First-principles data

Calculations on ordered Hf0.5Zr0.5NbN2 (space group No. 25) with DFT-LDA (remark: doubtful: it includes the strain energy of another functional's geometry) yield an energy of mixing from ZrNbN2 and HfNbN2 in the P3m1 structure of 0.289 meV/atom.